First-principles data

Compound & Space group & System & Functional & Remark & Result \\
\hline
F6 Sn1 Zr1 & P2/c & Al-on-Zr substitution & hybrid DFT (HSE06) & - & charge-state transition level (+/-) referenced to the VBM 1.52 eV; charge-state transition level (+/-) under the CBM 3.51 eV \\
KCdSb & P4/nmm & Tm on Cd's site & r²SCAN+rVV10 with HSE06 band edges & further charges may be stable; 4f levels left out & charge-state transition level (+/0) referenced to the VBM 0.36 eV; charge-state transition level (+/0) under the CBM 0.01 eV \\
C12H6Li2O4 & P2_1/c & Cl-on-O substitution, atomic position 4e: 0.08, 0.04, 0.69 & r²SCAN+rVV10 with HSE06 band edges & further charges may be stable & charge-state transition level (+/0) referenced to the VBM 1.77 eV; charge-state transition level (+/0) under the CBM 1.49 eV \\
C11H16Cl3N5Pd & P-1 & S-on-Cl substitution, atomic position 2i: 0.05, 0.89, 0.79 & DD-RSH-CAM & further charges may be stable & charge-state transition level (0/-) referenced to the VBM 3.25 eV; charge-state transition level (0/-) under the CBM 2.57 eV \\
As4 Mg5 Rb2 & Cmcm & C-on-As substitution, 8g site at (0.16, 0.75, 0.25) & hybrid DFT (HSE06) & further charges may be stable & charge-state transition level (+/0) referenced to the VBM 0.13 eV; charge-state transition level (+/0) under the CBM 1.97 eV; charge-state transition level (0/-) referenced to the VBM 0.53 eV; charge-state transition level (0/-) under the CBM 1.57 eV \\
O2 S1 Se1 Sr2 Zn2 & P3m1 & Li-on-Sr substitution, 1b site (1/3, 2/3, 0.49) & r²SCAN with HSE06 band edges & further charges may be stable & charge-state transition level (0/-) referenced to the VBM 0.28 eV; charge-state transition level (0/-) under the CBM 2.81 eV \\
As2 O7 Zn2 & C2/c & Li-on-Zn substitution, 8f site at (0.18, 0.31, 0.71) & r²SCAN with HSE06 band edges & further charges may be stable & charge-state transition level (0/-) referenced to the VBM 1.25 eV; charge-state transition level (0/-) under the CBM 2.94 eV \\
Hf7 O16 Zr1 & P1 & native O interstitial & r²SCAN with HSE06 band edges & further charges may be stable & charge-state transition level (+/0) referenced to the VBM 0.83 eV; charge-state transition level (+/0) under the CBM 5.08 eV; charge-state transition level (0/2-) referenced to the VBM 2.18 eV; charge-state transition level (0/2-) under the CBM 3.73 eV \\
Nb2 O8 Zn1 Zr1 & P2 & antisite Nb on the Zr sublattice & hybrid DFT (HSE06) & - & charge-state transition level (+/0) referenced to the VBM 3.75 eV; charge-state transition level (+/0) under the CBM 1.11 eV; charge-state transition level (0/-) referenced to the VBM 4.26 eV; charge-state transition level (0/-) under the CBM 0.59 eV \\
wurtzite AlN & P63mc & Hf on Al's site next to interstitial H & PBE0 & - & charge-state transition level (2+/0) referenced to the VBM 2.76 eV; charge-state transition level (0/-) referenced to the VBM 5.83 eV \\
Ba1 Cu2 Se2 & Pnma & H interstitial & DD-RSH-CAM & - & charge-state transition level (+/0) referenced to the VBM 0.55 eV; charge-state transition level (+/0) under the CBM 1.55 eV; charge-state transition level (0/-) referenced to the VBM 1.10 eV; charge-state transition level (0/-) under the CBM 1.00 eV \\
Bi1 K1 S2 & R-3m & native S interstitial & r²SCAN+rVV10 with HSE06 band edges & further charges may be stable & charge-state transition level (4+/3+) referenced to the VBM 0.23 eV; charge-state transition level (4+/3+) under the CBM 1.90 eV; charge-state transition level (3+/2+) referenced to the VBM 0.30 eV; charge-state transition level (3+/2+) under the CBM 1.84 eV; charge-state transition level (2+/0) referenced to the VBM 0.77 eV; charge-state transition level (2+/0) under the CBM 1.37 eV \\
SnB4O7 & Pmn21 & B vacancy, site 4b at 0.25 0.82 0.91 & r²SCAN with HSE06 band edges & further charges may be stable & charge-state transition level (0/-) referenced to the VBM 0.67 eV; charge-state transition level (0/-) under the CBM 4.12 eV; charge-state transition level (-/2-) referenced to the VBM 1.03 eV; charge-state transition level (-/2-) under the CBM 3.77 eV; charge-state transition level (2-/3-) referenced to the VBM 1.36 eV; charge-state transition level (2-/3-) under the CBM 3.43 eV \\
fibrous red P & P-1 & Si on P's site, site 2i at 0.08 0.42 0.07 & r²SCAN+rVV10 with HSE06 band edges & - & charge-state transition level (+/0) referenced to the VBM 0.82 eV; charge-state transition level (+/0) under the CBM 1.52 eV; charge-state transition level (0/-) referenced to the VBM 1.26 eV; charge-state transition level (0/-) under the CBM 1.08 eV \\
barytocalcite BaCa(CO3)2 & - & N-on-O substitution, crystallographic site 4f, (x, y, z) = (0.35, 0.54, 0.11) & r²SCAN with HSE06 band edges & - & charge-state transition level (+/0) referenced to the VBM 0.86 eV; charge-state transition level (+/0) under the CBM 5.87 eV; charge-state transition level (0/-) referenced to the VBM 2.71 eV; charge-state transition level (0/-) under the CBM 4.02 eV \\
As4 Cd1 Mg1 Si2 & I-4 & H interstitial & r²SCAN with HSE06 band edges & - & charge-state transition level (+/-) referenced to the VBM 1.00 eV; charge-state transition level (+/-) under the CBM 0.88 eV \\